Simulation summary

Ca2MnI6, neutral vacant I site in a sheet, 36-atom simulation cell; HISS (remark: doubtful); electron affinity χ: 2.57 eV
Ga3AlP2Sb2 in Amm2, no. 38, neutral vacant Al site, pure-element reservoirs, 32-atom supercell; HSE (remark: doubtful: it includes the strain energy of another functional's geometry); formation energy: 3.19 eV
LaPd4Al in Cmmm, no. 65, neutral native La interstitial, pure-element reservoirs, 36-atom supercell; r²SCAN; formation energy: 2.10 eV
La3ZnN, film, in (11-20) orientation,, film thickness ~11 Å, plane indexed on the ordered lattice; PBEsol+SOC; workfunction: 2.29 eV
NbW5Mo2 in I4/mmm, no. 139; DFT-LDA; average DOS within approximately ±0.4 eV of the Fermi level: 0.467 states/eV per atom
Ti3Cu4Al2 in P-3m1, no. 164, (11-20) facet, 6.4 Å slab; HSE; average DOS within approximately ±0.2 eV of the Fermi level: 0.300 states/eV per atom; spin polarization ratio near the Fermi energy: -3.88 %; highest spin moment of any atom: 1.159 μB
Sc4Ga2O in I4/mmm, no. 139; GGA-PBEsol; lowest zone-centre optic mode frequency (negative when imaginary): 112.5 cm^-1
TiMn2Sb in Fm-3m, no. 225, neutral vacant Sb site, pure-element reservoirs, 32-atom supercell; GGA-PBEsol; formation energy: 4.02 eV
ScRh2NiB in P4/mmm, no. 123, neutral vacant Rh site, 30-atom simulation cell; r²SCAN; average outward breathing displacement of the defect's nearest neighbours: -0.332 Å; maximum change in position of a host atom: 0.332 Å
La3Pd6Zn2Al in P-3m1, no. 164, (10-10) facet, 9.8 Å slab; HSEsol; average DOS within approximately ±0.2 eV of the Fermi level: 0.479 states/eV per atom
Ba3V2O8 in R-3m, Ru substituting for V, 1 in 8; r²SCAN; total magnetic moment per cell: 1 μB; highest spin moment of any atom: 0.475 μB
Hf5Bi4 in I4/m, neutral Hf vacancy (13-fold site), 27-atom cell, Bi-rich; GGA-PBEsol; formation energy: 1.37 eV
LaFAt2 in R3m, no. 160, S substituting for At (site 1 of 2), substitution level 1/14; r²SCAN+D3(BJ); calculated maximum gap around the Fermi energy: 2.519 eV; calculated ε(lowest unoccupied) − ε(highest occupied): 0.000 eV
LaYP2 in P4/mmm; r²SCAN+SOC; average DOS within approximately ±0.4 eV of the Fermi level: 0.094 states/eV per atom
Cd6SSeTe4 in Cm, no. 8, neutral vacant Cd site (site 2 of 6), pure-element reservoirs, 24-atom supercell; HSE (remark: doubtful: it includes the strain energy of another functional's geometry); formation energy: 3.29 eV
MgHgZn6S4Te4 in Pm; vdW-DF-cx (remark: doubtful: it includes the strain energy of another functional's geometry); enthalpy of mixing ΔH_mix from the R3m end members MgZn3S2Te2 and HgZn3S2Te2: -6.035 meV atom⁻¹
In3Ga3Al2As8 in Cm, no. 8, Er substituting for Al (site 1 of 2), substitution level 1/6; HSEsol; calculated maximum gap around the Fermi energy: 0.592 eV; calculated ε(lowest unoccupied) − ε(highest occupied): 0.592 eV; total magnetic moment per cell: 3 μB; highest spin moment of any atom: 2.976 μB
TaRh3 in R-3m, no. 166, (0001) facet, 11.0 Å slab; GGA-PBEsol; γ_surf: 2.68 J/m2
Ag4Sc4CdIn3Al4 in Immm; GGA-PBEsol; average DOS within approximately ±0.4 eV of the Fermi level: 0.573 states/eV per atom; enthalpy of mixing ΔH_mix from the Pmmm end members AgScInAl and AgScCdAl: 0.010 meV atom⁻¹
Ti5Si3 in P63/mcm, Cd substituting for Si, 1 in 12; rev-vdW-DF2; average DOS within approximately ±0.4 eV of the Fermi level: 0.755 states/eV per atom
Zr8Bi in I4/mmm, no. 139, neutral native Bi interstitial, 27-atom simulation cell; r²SCAN; average DOS within approximately ±0.4 eV of the Fermi level: 1.012 states/eV per atom
Hf2FePtSb2 in I-42d, no. 122; r²SCAN; volume: 19.9 Å³/atom
ZrNi12 in I4/mmm, no. 139, neutral vacant Ni site (12-fold site), 26-atom simulation cell; HISS; average DOS within approximately ±0.4 eV of the Fermi level: 0.275 states/eV per atom; spin polarization ratio near the Fermi energy: 0.30 %; total magnetic moment per cell: 19.09 μB; highest spin moment of any atom: 1.029 μB
Y4RuNi3 in P4/mmm, no. 123, (110) facet, 11.8 Å slab; r²SCAN; γ_surf: 1.37 J/m2
In3Se2S2 in P-1, no. 2; GGA-PBEsol; volume: 23.4 Å³/atom
WIr2Ga in P4/mmm, no. 123; MS-PBEl; average DOS within approximately ±0.2 eV of the Fermi level: 0.347 states/eV per atom; Fermi velocity averaged over the Fermi surface: 6.937 10⁵ m/s
Cu2GeSSe2 in Cmc21, no. 36; vdW-DF2 (remark: doubtful: it includes the strain energy of another functional's geometry); formation energy from the elements: -0.23 eV atom⁻¹
Fe2AlGe in Pm-3m, no. 221, Ga substituting for Ge (site 1 of 2), substitution level 1/8; r²SCAN (remark: doubtful: the cells may be in different spin or electronic states, so their differences needn't come from the stated change); average DOS within approximately ±0.4 eV of the Fermi level: 0.521 states/eV per atom
In3GaAs4 in P-4m2, neutral As vacancy (site 4 of 5), 32-atom cell; r²SCAN (remark: doubtful); total magnetic moment per cell: 0.481 μB; highest spin moment of any atom: 0.051 μB
Zn4TeSe3 in I4mm; r²SCAN+rVV10; formation energy from the elements: -0.57 eV atom⁻¹
Y3ScSb3Te in Amm2, no. 38; HSE (remark: doubtful: it includes the strain energy of another functional's geometry); formation energy from the elements: -1.40 eV atom⁻¹
Hf4O in R-3, neutral Hf vacancy (13-fold site), 30-atom cell, O-rich; r²SCAN+D3(BJ)-ATM (remark: doubtful); formation energy: 1.72 eV